compound & symmetry & case & functional & remark & result & observed \\
\hline
trigonal Sc$_{3}$As$_{2}$Se & No. 164 & - & MS-B86bl & - & V/N 20.9 Å^3/atom & - \\
orthorhombic CdAsP & No. 24 & - & DD-PBE0 & - & calculated energy band gap 0.86 eV & - \\
cubic Rb$_{2}$PdH$_{6}$ & No. 225 & - & LDA+SOC & doubtful & hole effective mass (harmonic mean over directions) 1.939 m_e & - \\
orthorhombic Ba$_{2}$LaAcO$_{4}$I$_{2}$ & No. 38 & - & r²SCAN & - & strong-absorption edge at α = 10 × 10⁴ cm⁻¹ 4.926 eV; R at 589 nm 12.45 %; index of refraction n for 589 nm light 2.090; optical constant k at λ = 589 nm 0.000; index of refraction n for 193 nm light 2.495; optical constant k at λ = 193 nm 1.490 & - \\
SPF3 & Pnma & - & rev-vdW-DF2 & - & calculated energy band gap 2.50 eV & - \\
LuScCu2O2Se2 & P4mm & -3% uniaxial strain along [110] & GGA-PBEsol & - & strong-absorption edge at α = 10 × 10⁴ cm⁻¹ 2.078 eV; R at 589 nm 36.02 %; index of refraction n for 589 nm light 3.923; optical constant k at λ = 589 nm 0.539; index of refraction n for 193 nm light 2.138; optical constant k at λ = 193 nm 2.252 & - \\
orthorhombic Sr$_{3}$ZnO$_{4}$ & No. 38 & - & HSE & - & mass density 4.160 g/cm³; unit-cell edge length b 9.384 angstrom & - \\
cubic MnRuRhGe & No. 216 & -2% biaxial strain in the (001) plane & MACE-MPA-0 (machine-learned potential) & - & V/N 13.7 Å^3/atom & - \\
rhombohedral La$_{2}$Te$_{2}$S & No. 166 & +1.5% biaxial strain in the (0001) plane & PBE0-1/3 & - & calculated lowest direct band-gap energy E$_{dir}$ 3.071 eV & - \\
Cu8Ga & I4/mmm & - & r²SCAN & - & formation enthalpy -0.04 eV atom⁻¹ & - \\
monoclinic Fe$_{5}$Co$_{2}$Ni$_{5}$ & No. 12 & +3.38% shear strain between [010] and [001] & r²SCAN+rVV10 & - & DOS within ~0.4 eV of E$_{F}$ 0.648 states/eV per atom; spin polarisation in the vicinity of the Fermi level -59.41 %; maximum local spin moment 3.044 Bohr magnetons & - \\
orthorhombic CaIrIn$_{2}$ & No. 63 & on the lattice of SrIrIn2 & r²SCAN & - & DOS within ~0.2 eV of E$_{F}$ 0.535 states/eV per atom & - \\
zinc-blende GaN & No. 216 & +0.8% uniaxial strain along [110] & Stillinger-Weber (force field) & - & E(ε) − E(0) 0.644 meV atom⁻¹; uniaxial stress σ (positive in tension) 2.331 GPa & - \\
SrMnIrAs2 & F222 & +0.8% uniaxial strain along [001] & SevenNet-l3i5 (machine-learned potential) & - & E(ε) − E(0) 0.270 meV atom⁻¹; uniaxial stress σ (positive in tension) 0.540 GPa & - \\
hexagonal Nb$_{6}$FeSb$_{2}$ & No. 189 & - & MACE-MPA-0 (machine-learned potential) & - & incompressibility 182 GPa & - \\
monoclinic ZrPtS$_{4}$ & No. 10 & - & r²SCAN+D3(BJ) & - & V/N 20.6 Å^3/atom & - \\
orthorhombic PbRuO$_{3}$ & No. 62 & - & HSE & doubtful & V/N 12.2 Å^3/atom & - \\
orthorhombic ordered Hf$_{2.5}$Zr$_{0.5}$ZnO & No. 38 & at 8 GPa & GGA-PBEsol & - & V/N 15.2 Å^3/atom & - \\
tetragonal HfMnAg & No. 107 & - & GGA-PBEsol & without LO-TO splitting & highest phonon wavenumber at q = 0 (without LO–TO splitting) 191 cm⁻¹ & - \\
rhombohedral ordered Mg$_{0.75}$Zn$_{0.25}$S$_{0.25}$Te$_{0.75}$ & No. 160 & - & PET-OMat-S (machine-learned potential) & - & formation enthalpy -0.86 eV atom⁻¹ & - \\
monoclinic B$_{6}$As$_{5}$Sb & No. 6 & -3% biaxial strain in the (100) plane, other dimensions held & PET-OMat-S (machine-learned potential) & - & E(ε) − E(0) 27.97 meV atom⁻¹; mean in-plane stress σ$_{∥}$ (positive = tensile) -10.85 GPa & - \\
AgCuAl2Te4 & I-4 & - & HSE & - & calculated energy band gap 2.08 eV & - \\
trigonal Hg$_{5}$ZnS$_{2}$Te$_{4}$ & No. 156 & - & GGA-PBEsol & - & formation enthalpy -0.18 eV atom⁻¹ & - \\
orthorhombic HgZn$_{2}$Te$_{3}$ & No. 44 & - & AM05 & - & formation enthalpy -0.22 eV atom⁻¹ & - \\
trigonal CsLiCdF$_{6}$ & No. 163 & - & mTASK & - & DOS within ~0.4 eV of E$_{F}$ 0.609 states/eV per atom & - \\
tetragonal CoPtNi$_{2}$Ag$_{4}$ & No. 107 & - & HISS & - & net spin moment 0.55 μB per atom & - \\
orthorhombic ordered Mg$_{0.5}$Cd$_{0.5}$CoO$_{2}$ & No. 65 & - & EV93 & - & DOS within ~0.2 eV of E$_{F}$ 0.815 states/eV per atom; spin polarisation in the vicinity of the Fermi level -72.90 %; maximum local spin moment 2.592 Bohr magnetons & - \\
CaCrO2 & P4/mmm & - & r²SCAN & not the ground state & R at 589 nm 6.445 %; index of refraction n for 589 nm light 1.588; optical constant k at λ = 589 nm 0.304; index of refraction n for 193 nm light 2.252; optical constant k at λ = 193 nm 1.091 & - \\
MnNiSi & P63/mmc & - & HISS & - & net spin moment 1.32 μB per atom & MnNiSi (Pnma): saturation moment per atom 0.773 μB (300 K, at 20 kOe) \\
tetragonal W$_{6}$PtCu & No. 123 & - & EAM (force field) & - & c$_{44}$ 77.62 GPa; Poisson's ratio (Hill) 0.398; aggregate compressional wave velocity V$_{P}$ 3.367 km s⁻¹; shear sound speed (polycrystalline) 1.387 km s⁻¹; Θ$_{D}$ (elastic) 182.9 K & - \\
tetragonal PbHfO$_{3}$ & No. 140 & - & HSE06+BSE & - & refractive index at λ = 589 nm from the Bethe–Salpeter equation 2.590 & - \\
Co4Al3Si & P4/mmm & - & DFT-LDA & - & calculated energy band gap 0.00 eV & - \\